Q: What does r2SCAN meta-GGA give for Ca$_2$Pd$_6$BiSb (space group C2/m, no. 12)?
A: The density of electronic states at ε$_F$ is 0.27 per eV per atom.

Q: What does r2SCAN meta-GGA give for ScTi3 (space group Pmm2)?
A: The density of electronic states at ε$_F$ is 0.70 per eV per atom.